First-principles data

formula & symmetry & system & functional & remark & result \\
\hline
CsCaBr3 & P63/mmc & - & PBE+D3(BJ) & - & average volume per atom 37.0 A^3/atom \\
4H-zinc(II) sulfide & - & - & GGA-PBEsol & - & total energy with respect to the R3m structure -0.03 meV atom⁻¹ \\
Be2Zn2S3Se & P3m1 & - & PET-OMat-S (machine-learned potential) & - & C44 33.27 GPa; Voigt-Reuss-Hill Poisson ratio ν$_{VRH}$ 0.277; longitudinal wave velocity of the polycrystalline aggregate 5.799 km s⁻¹; transverse acoustic velocity v$_{T}$ in polycrystalline form 3.221 km s⁻¹; elastic Debye temperature θ$_{D}$ 406.7 K \\
Ti4V2CN & P-3m1 & - & r2SCAN+rVV10 & - & mean density of states in a window of roughly ±0.2 eV centred on E$_{F}$ 1.048 states/eV per atom \\
VNaP2S7 & C2 & - & GGA-PBE & - & average volume per atom 26.6 A^3/atom \\
ZrPtSi & F$\bar{4}$3m & - & GW (G0W0@LDA) & - & calculated VBM–CBM gap 1.63 eV \\
Ge$_{2}$ZrSiO$_{6}$ & P4/mmm & constrained to the Ge$_{2}$ZrTiO$_{6}$ lattice & r²SCAN & - & avg. NN distance r$_{NN}$ 2.026 Å; average nearest-neighbor distance at the 6-coordinate Si site 1.899 Å \\
Mo$_{4}$SSe$_{7}$ & Pm & - & r2SCAN+rVV10 & doubtful: it includes the strain energy of another functional's geometry & ΔE$_{f}$ -0.78 eV atom⁻¹ \\